DFT results

Q: What does r2SCAN give for Mo₃Nb (space group Immm)?
A: The V/N is 16.2 Å3/atom.

Task: estimate the r2SCAN result for the CuIrTi₄(110) surface (space group P4/mmm) (8.5 Å thin film).
Answer: mean NN distance 2.571 Å, slab thickness between the outermost nuclei 6.518 Å and minimum nearest-neighbour distance 2.553 Å

Task: estimate the HSE06 result for a film, in (100) orientation, of ordered Cd₀.₆Zn₀.₄S (around 8 Å thick, {110} surface in the parent cubic setting).
Answer: conduction band minimum below the vacuum level 3.67 eV

Q: What does HSE06 give for the (100) surface of MgTl2SiSe4 (space group I-42m) (4.0 Å film)?
A: The γ_surf is 0.19 J/m2.

Q: What does r2SCAN+D3(BJ) give for La substituting for Ta (site 2 of 2) in 1T'-TaTe2 (space group C2/m) (5.56% La) (remark: doubtful: the cells may differ in a second way, such as a distortion that only some of them made, so their differences needn't come from the stated change)?
A: The density of states within about 0.4 eV of the Fermi energy is 0.403 states/eV per atom.

Task: estimate the PBEsol result for TlLi₂AsI₆ (space group R-3).
Answer: bulk modulus B 13 GPa

Task: estimate the N12-SX result for As (arsenic) (space group Imma).
Answer: calculated band gap 0.00 eV
Measurements on As (amorphous) find a band gap of 1.18 eV (300 K).

Q: What does PET-OMat-S (machine-learned potential) give for ReSrSi (space group P4/nmm)?
A: The V/N is 24.6 Å3/atom.

Q: What does PBEsol give for Mn₂YSi (space group R3m)?
A: The second-order elastic constant C13 is 80.42 GPa, the second-order elastic constant C33 is 187.8 GPa, the second-order elastic constant C44 is 56.71 GPa, the Poisson's ratio (Voigt–Reuss–Hill average) is 0.284, the longitudinal wave velocity of the polycrystalline aggregate is 6.169 km/s and the polycrystalline transverse sound velocity is 3.390 km/s.

Q: What does LDA give for Al₄Pt₇Pd₅ (space group Amm2)?
A: The calculated band gap is 0.00 eV.

Q: What does r2SCAN give for Sc2CoSi2 (space group P4/mbm)?
A: The density of states within about 0.4 eV of the Fermi energy is 0.658 states/eV per atom.

Q: What does PBEsol+SOC give for the NiCoRu₂(11-20) surface (space group P-6m2) (3.9 Å thin film)?
A: The net magnetization is 0.71 Bohr magnetons per atom.

Q: What does MACE-MPA-0 (machine-learned potential) give for the Cu₇Ag(100) surface (space group I4/mmm) (9.1 Å thin film)?
A: The γ_surf is 1.26 J/m2.

Q: What does SCAN+rVV10 give for the Mg_Bi defect in demicheleite-(Cl) (bismuth sulfochloride) (doped with 25% magnesium)?
A: The net spin magnetisation per cell is 1 Bohr magnetons and the highest spin magnetic moment among all atomic sites is 0.410 Bohr magnetons.

Q: What does PBEsol give for the neutral Au_Mg defect (site 2 of 5) in In₃AuMg₁₂ (space group P4/mmm) (32 atoms per supercell) (remark: doubtful)?
A: The density of states within about 0.4 eV of the Fermi energy is 0.422 states/eV per atom.

Task: estimate the HSE06 result for Pd3CuGa2 (space group P4/mmm) (remark: doubtful: it includes the strain energy of another functional's geometry).
Answer: formation enthalpy -0.65 eV per atom